First-principles data

According to r²SCAN, the V_Co^{0} defect in Al4CoU2Ge2 [No. 139] (Co-rich) has a ΔEf of 3.00 eV.
At the HSE level, HoO4N [No. 39] (remark: 4f levels left out) shows a calculated Eg of 4.48 eV.